We ran a mean-field microkinetic model on r²SCAN+rVV10//rev-vdW-DF2 (worse than guessing on published processes) on TiSi2 thermal ALD with sequential Ti[N(CH3)2]4 and Si2H6 pulses on Si-terminated C54-type TiSi2(111) (doses: 10 Pa for 2 s then 100 Pa for 10 s, with 5 s purges) (remark: this model missed its lab check; growth from the precursor alone may be false; the model has no sink for the precursor's carbon, so any that stays limits growth; saturation is unsure, as dense layers rebuild the surface; no growth of TiSi2, with solid SiC favoured; that may be false, as this functional puts deposition too far uphill) and found that its net Si growth per cycle (100 °C) is 0.00 atoms/nm², its net Ti growth per cycle (100 °C) is 0.00 atoms/nm², its net Si growth per cycle (200 °C) is 0.00 atoms/nm² and its net Ti growth per cycle (200 °C) is 0.00 atoms/nm².

We ran a mean-field microkinetic model on r²SCAN+rVV10//rev-vdW-DF2 (worse than guessing on published processes) on thermally activated atomic layer deposition of TaSi2 on the Si termination of TaSi2(10-12) by successive exposures to Ta[N(CH3)2]5, SiCl4 and then H2 (doses: 10 Pa for 2 s then 100 Pa for 10 s then 100 Pa for 10 s, with 5 s purges) (remark: this model missed its lab check; the model has no sink for the precursor's carbon, so any that stays limits growth; saturation is unsure, as dense layers rebuild the surface; no growth of TaSi2, with solid SiC favoured; that may be false, as this functional puts deposition too far uphill; not yet steady) and found that its net Si growth per cycle (400 °C) is 0.028 atoms/nm² and its net Ta growth per cycle (400 °C) is 0.014 atoms/nm².

We ran a mean-field microkinetic model on rev-vdW-DF2 (worse than guessing on published processes) on thermal atomic layer deposition of WSi2 from W(C6H6)2 followed by SiH3N(CH3)2 on the Si-terminated (112) surface of tetragonal WSi2 (doses: 10 Pa for 2 s then 100 Pa for 10 s, with 5 s purges) (remark: this model missed its lab check; the model has no sink for the precursor's carbon, so any that stays limits growth; saturation is unsure, as dense layers rebuild the surface; no growth of WSi2, with solid SiC favoured; that may be false, as this functional puts deposition too far uphill; the lack of growth may be false, as a ligand can't leave in the model) and found that its net Si growth per cycle (100 °C) is 0.00 atoms/nm², its net W growth per cycle (100 °C) is 0.00 atoms/nm², its net Si growth per cycle (200 °C) is 0.00 atoms/nm² and its net W growth per cycle (200 °C) is 0.00 atoms/nm².

We ran a mean-field microkinetic model on rev-vdW-DF2 (worse than guessing on published processes) on AB-type thermal ALD of TiSi (A = TiCl4, B = Si2H6) on Si-terminated TiSi(210) (lattice constants b < c < a) (doses: 10 Pa for 2 s then 100 Pa for 10 s, with 5 s purges) (remark: this model missed its lab check; some by-products' volatility is assumed; no growth of TiSi; that may be false, as this functional puts deposition too far uphill) and found that its net Si growth per cycle (100 °C) is 0.00 atoms/nm², its net Ti growth per cycle (100 °C) is 0.00 atoms/nm², its net Si growth per cycle (200 °C) is 0.00 atoms/nm², its net Ti growth per cycle (200 °C) is 0.00 atoms/nm², its net Si growth per cycle (300 °C) is 0.00 atoms/nm² and its net Ti growth per cycle (300 °C) is 0.00 atoms/nm².